Simulation summary

At the r2SCAN meta-GGA level, Nb2Rh2B3 (Pnma) shows a calculated density of 8.71 g cm⁻³, an energy relative to competing phases of 144 meV/atom, a cohesive energy of 6.59 eV per atom and a N(EF) of 0.43 per eV per atom.
According to r2SCAN meta-GGA, the (210) surface of Mo3Mn (Fm-3m) has a surface energy σ of 2.76 J m⁻².
According to r2SCAN meta-GGA, Sr2MoO5 (Pna2_1) has a formation energy per atom of -2.83 eV per atom.
According to r2SCAN+rVV10, RhGa3P2 (P3m1) has a formation energy per atom of -0.26 eV per atom.
According to r2SCAN meta-GGA, ScCr6IrTe12 (P-31m) has a formation energy per atom of -0.52 eV per atom.
At the r2SCAN+U level, ScTiRuO6 (P312) shows a magnetic moment per atom of 0.00 μB/atom.
At the r2SCAN+rVV10 level, SmBiMoO5 (P4/m) (remark: 4f moments left out; the magnetic order is undecided) shows a magnetic moment per atom of 0.00 μB/atom.
At the r2SCAN+rVV10 level, FeP3N6 (Ibam) shows a calculated density of 3.69 g cm⁻³, an energy relative to competing phases of -50 meV/atom and a cohesive energy of 4.89 eV per atom.
At the r2SCAN meta-GGA level, ordered Rb0.25K0.5Li0.25Ge0.5Si0.5 (Pnma) shows a formation energy per atom of -0.24 eV per atom.
At the r2SCAN+rVV10 level, Sn2NbTe6 (P2) shows a formation energy per atom of -0.30 eV per atom.
At the r2SCAN meta-GGA level, Ti2Zn3Ge (P6_3/mmc) shows a magnetic moment per atom of 0.00 μB/atom.
At the r2SCAN+rVV10 level, TiSeF8 (P-1) (no spin) shows a calculated density of 3.37 g cm⁻³ and a cohesive energy of 4.22 eV per atom.
According to r2SCAN+U linear response, Monte Carlo, Ac4NiMn3O12 (R-3) (transition: Curie) has a linear-response Curie temperature TC of 471 K.
At the r2SCAN+U level, Mn2Sb2O7 (Fd-3m) shows a net magnetization per magnetic atom after relaxation of the spin directions of 0.00 Bohr magnetons.
According to r2SCAN meta-GGA, LiBO2 (I-42d) has a magnetic moment per atom of 0.00 μB/atom.
According to HSE06 hybrid DFT, SrTiF6 (R-3m) has a theoretical bandgap of 6.58 eV.
According to r2SCAN meta-GGA, Ba3SrHf2Re2O12 (Pn-3m) has a G-modulus of 104 GPa and an elastic modulus of 262 GPa.
At the r2SCAN meta-GGA level, Hf12Re3Ir49 (Fm-3m) shows a G-modulus of 197 GPa and an elastic modulus of 488 GPa.
According to r2SCAN meta-GGA, Mn7OsIr2Ga2 (I-4m2) has an atomic volume of 13.9 Å³ per atom.
At the r2SCAN+rVV10 level, FeScSe3 (Cmme) shows a maximum magnetic moment on an individual atom of 3.23 Bohr magnetons, a μ_0M_s of 0.00 T and an energy by which FM order is favored over the best competing order of -413.8 meV per magnetic atom.
At the r2SCAN meta-GGA level, CuGaO3 (C2/m) shows an atomic volume of 10.3 Å³ per atom.
According to r2SCAN+U, Sc3WO6 (R32) has an atomic volume of 11.8 Å³ per atom.
At the DD-r2SCANH with spin-orbit coupling level, BiNbO4 (Cmc2_1) shows an Eg^dir − Eg (DD-r2SCANH) of 0.03 eV.
At the HSE06 hybrid DFT level, orthorhombic ErMnO3 shows a formation energy per atom of -2.87 eV per atom.
According to r2SCAN+U, Cu2NiO3 (P2/c) has a magnetic moment per atom of 0.00 μB/atom.
According to r2SCAN meta-GGA, the (113) surface of Ba2Fe3PdAs4 (P4_2/mcm) has a surface energy σ of 0.65 J m⁻².
At the r2SCAN meta-GGA level, NaSrP (P-62m) shows a calculated density of 3.09 g cm⁻³, an energy relative to competing phases of -81 meV/atom and a cohesive energy of 3.07 eV per atom.
According to r2SCAN meta-GGA, MgHfAl (Pmmn) has an atomic volume of 20.0 Å³ per atom.
According to r2SCAN+rVV10, ScIrS3 (P-1) has a magnetic moment per atom of 0.00 μB/atom.
At the r2SCAN meta-GGA level, Rb3AgO(NO3)F (P-6) shows a calculated density of 3.69 g cm⁻³, an energy relative to competing phases of 88 meV/atom and a cohesive energy of 3.47 eV per atom.
At the r2SCAN meta-GGA level, Pt4Ge (P4/nbm) shows an atomic volume of 16.0 Å³ per atom.
According to r2SCAN meta-GGA, the (021) surface of FeNiSbAs (Pmn2_1) has a surface energy σ of 0.75 J m⁻².